cubic Au4Sn3 (I-43d)
functional: r²SCAN
DOS at EF with SOC: 0.37 per eV per atom

cubic SrTl3 (Pm-3m)
functional: r²SCAN
DOS at EF with SOC: 0.34 per eV per atom

orthorhombic Sr6PdAu2 (Pnnm)
functional: r²SCAN
DOS at EF with SOC: 0.39 per eV per atom

orthorhombic Y2NiPt (Pmc21)
functional: r²SCAN
DOS at EF with SOC: 0.64 per eV per atom
cohesive energy Ec including the spin-orbit interaction: 5.33 eV/atom

Y3UN4 (I4/mmm)
functional: r²SCAN
DOS at EF with SOC: 0.31 per eV per atom

tetragonal Nb4W3Cr (P4/mmm)
functional: r²SCAN
DOS at EF with SOC: 0.72 per eV per atom
cohesive energy Ec including the spin-orbit interaction: 6.42 eV/atom

rhombohedral NiI3 (R-3)
functional: r²SCAN+U+rVV10
DOS at EF with SOC: 0.76 per eV per atom

orthorhombic La2PtAl (Amm2)
functional: r²SCAN
DOS at EF with SOC: 1.05 per eV per atom
cohesive energy Ec including the spin-orbit interaction: 4.92 eV/atom

rhombohedral Ni3Sn4 (R-3m)
functional: r²SCAN
DOS at EF with SOC: 0.35 per eV per atom

cubic Ti2NbIr (Fm-3m)
functional: r²SCAN
DOS at EF with SOC: 1.07 per eV per atom
cohesive energy Ec including the spin-orbit interaction: 6.07 eV/atom

tetragonal Pt12AlSn3 (P4/mmm)
functional: r²SCAN
DOS at EF with SOC: 0.42 per eV per atom

trigonal ThMgPd2Ge2 (P-3m1)
functional: r²SCAN
DOS at EF with SOC: 0.50 per eV per atom

monoclinic MgNiSn3 (C2/m)
functional: r²SCAN
DOS at EF with SOC: 0.38 per eV per atom

orthorhombic HfNb4In (Cmmm)
functional: r²SCAN
DOS at EF with SOC: 0.70 per eV per atom

Ba2Cu3AgSb4 (P-4m2)
functional: r²SCAN+rVV10
DOS at EF with SOC: 0.34 per eV per atom

NaCu2Te2 (P-3m1)
functional: r²SCAN
DOS at EF with SOC: 0.53 per eV per atom